Crystal, Space group, Functional, Result
olivine Yb2ZnS4, -, r2SCAN, electric field gradient (EFG) V_zz at zinc nuclei -1.46 ×10²¹ V/m²; η_Q(Zn) 0.92; abs(C_Q) for Zn 4.32 MHz; Zn NQR frequency ν_NQR (highest line) 1.16 MHz
La2IrAgIn, P2_1/m, r2SCAN, electric field gradient (EFG) V_zz at silver nuclei 9.21 ×10²¹ V/m²; η_Q(Ag) 0.62; electric field gradient (EFG) V_zz at indium nuclei -15.4 ×10²¹ V/m²; η_Q(In) 0.07; abs(C_Q) for In 288 MHz; In NQR frequency ν_NQR (highest line) 48.0 MHz